| Compound | Symmetry | System | Functional | Remark | C 1s XPS binding energy shift from the pristine host (initial-state approximation, one atom 1.3 Å away from the defect center) [eV] | Initial-state C 1s BE shift vs. pristine bulk (one atom at 2.1 Å from the defect center, lower-valued of 2 distinct environments there) [eV] | Carbon 1s initial-state chemical shift in binding energy, referenced to the perfect lattice and averaged over the 2 atoms in the higher-valued of 2 distinct sets lying 2.1 Å from the centre of the defect [eV] | Average change in carbon 1s binding energy from its perfect-crystal value for 2 atoms 3.8 Å from the defect center (initial-state approximation) [eV] | Average change in carbon 1s binding energy from its perfect-crystal value for 2 atoms 4.0 Å from the defect center (initial-state approximation) [eV] |
|---|---|---|---|---|---|---|---|---|---|
| 4H-SiC | #186 | nearest-neighbor C$_\text{Si}$–N$_\text{C}$ pair, 4H phase, q = +1, Si and C lattice sites with 4 Si–C distances of 1.88–1.89 Å and 4 C–Si distances of 1.88–1.90 Å, respectively | DFT-r2SCAN | such values missed their lab check | 4.41 | 1.56 | 1.63 | 0.23 | 0.16 |